First-principles data

formula	method	remark	ΔE‡ from the separately adsorbed reactants [eV]
surface reaction CCHCHCHC(C)CHC* + O* ⟶ CCHC(C)CHCCHC* + OH* on the Ru(10-11) slab	rev-vdW-DF2	this method missed its lab check	1.42